Computed values

Within r2SCAN+rVV10, molybdenum cluster containing 5 atoms, supported on tantalum(110) (most favorable lying-down configuration) is found to have a shortest Mo-Mo distance in the cluster of 2.42 angstrom, a minimum distance to surface Ta atoms of 2.45 angstrom, a net Bader charge of the cluster of -1.65 e, a total Hirshfeld spin moment of the cluster of 0.0 μ_B and a cluster/support interaction energy with the isolated cluster kept at its adsorbed geometry (positive for attraction) of 18.65 eV. A Pb-for-Si substitution (PbSi) in 4H-SiC (4H, hexagonal silicon site, neutral charge state) was studied in r²SCAN, where its on-site force constant of Pb along the softest direction equals 23.5 eV/Å², its on-site force constant of Pb along the intermediate principal axis equals 24.1 eV/Å² and its largest eigenvalue of the on-site force-constant matrix of Pb equals 24.1 eV/Å². Within HSE06 + one-dimensional multiphonon theory, Te on O's site in monoclinic HfO2 (P21/c) (on the O site with 3 Hf neighbours at a mean 2.08 Å, net spin 1 μB at charge +1 and 0 μB at charge 0) (remark: it has rearranged away from the named sites; one charge is never the lowest (negative U); the host also self-traps holes; depends on where the coupling is taken; such values missed their lab check badly, and real capture can be far faster) is found to have a direct NMP hole capture cross section, 300 K, charge state 0 of 2.2e-23 cm², a direct NMP hole capture cross section, 150 K, charge state 0 of 2.5e-24 cm², a direct NMP hole capture cross section, 450 K, charge state 0 of 2.3e-22 cm², a hole capture coefficient Cp at room temperature by direct multiphonon capture, initial charge state 0 of 1.5e-16 cm³/s and an apparent activation energy Eσ for hole capture at charge 0, from the cross-section near 300 K of 0.13 eV. Within ωB97M-V//ωB97X-D3(BJ), dissociative ionization of gaseous AlCl3(C2H4) by electron impact to give AlCl3 + C2H4⁺ + 2 e⁻ (remark: not checked against measurements) is found to have a 0 K thermochemical limit for the reaction of 10.81 eV. gaseous SnH2(OMe2) (name: (dimethyl ether)dihydridotin) was studied in CCSD(T)//ωB97X-D3(BJ) (remark: not checked against measurements), where its ionization energy without geometry relaxation equals 7.93 eV, its IE_ad equals 7.35 eV, its adiabatic electron affinity (anion is a weakly bound complex of fragments) equals 0.73 eV and its vertical electron detachment energy of the weakly bound anionic fragment complex equals 1.37 eV. The reaction N-H* + Ru(tmm)(CO)3 → N-Ru(CO)3(tmm·H)* (Ru(tmm)(CO)3 = tricarbonyl(trimethylenemethane)ruthenium) at a full inhibitor layer of CF3COOH (bound by CF3COOH + NH2* → C2O2F3* + NH3; 3.4 per nm²), less one molecule per cell, on amorphous Si3N4 film surface with NH2 and NH site densities of 4.3 and 4.3 nm⁻², respectively (10 Pa gas pressure, 1.16 nm² cell) was studied in transition-state theory on ωB97M-V//r2SCAN+rVV10 (remark: not checked against measurements; from a constrained structure, not a true saddle; its edge-sharing tetrahedra may be unusually reactive; one patch of a glass that a learned potential made; the product can fall back, so it assumes a further step that takes 1 s; the slab has a lower form; the true top may be higher; with estimated vibrations), where its log10 of the net turnover frequency in s⁻¹ at 150 °C, neglecting competing reactions equals -11.9, its log10 of the net turnover frequency in s⁻¹ at 250 °C, neglecting competing reactions equals -12.2 and its log10 of the net turnover frequency in s⁻¹ at 350 °C, neglecting competing reactions equals -12.4. A Cl atom (in BCl2; bonded to B) of reacted BCl3 (split into BCl2 (on O and Zn) and Cl (on Ga)) on bare amorphous InGaZnO4 substrate (0.86 nm⁻² coverage) was studied in r2SCAN ΔSCF on r2SCAN+rVV10 geometries (remark: not checked against measurements; one small patch, and a learned potential made the glass; other products may be lower), where its Cl 2p3/2 core-level shift (CLS) from the line of Cl bound to B in gas-phase BCl3 equals -0.97 eV, its Cl 2p3/2 CLS in the initial-state approximation, relative to Cl bonded to B in isolated BCl3 molecules equals -0.01 eV and its final-state component ΔE_final of the Cl 2p3/2 shift from Cl bonded to B in BCl3 gas equals -0.96 eV. the reaction 5 Nb(CH3)3Cl2(g) + 3/2 Si2Cl6(g) + 17 H2(g) → Nb5Si3(s) + 15 CH4(g) + 19 HCl(g) was studied in RPBE//rev-vdW-DF2 (remark: this method missed its lab check, putting depositions too far uphill), where its ZPE-uncorrected reaction energy (electronic energies only) equals -6.68 eV, its reaction free energy at 200 °C with each gas at 1 bar equals -11.29 eV, its reaction free energy at 300 °C with each gas at 1 bar equals -12.49 eV and its reaction free energy at 400 °C with each gas at 1 bar equals -13.62 eV.